Calculated properties

r²SCAN on r²SCAN+rVV10 geometries run on (0001) face of beta-Si3N4 bearing 6.0 NH2 and 6.0 NH species per square nanometre, surface N atom (bonded to 2 H and Si, and to Hf of the adsorbate; 0.1 Å above the adsorbate-free surface's top heavy atom) beside the adsorbed product of the step Hf-N-H* + AlMe3 → Hf-N-AlMe2* + CH4 (earlier: HfCl4 binds at N-H and loses Cl as HCl, then NH3 replaces the grafted group's Cl with NH2, releasing HCl (three times)), adsorbed at a surface density of 0.67 × 10¹⁴ per cm² (remark: the product may have lower forms) finished: Bader atomic charge q(N) in the electronic ground state = -1.58 e, Bader charge of N with the core hole (hole charge included) = -1.43 e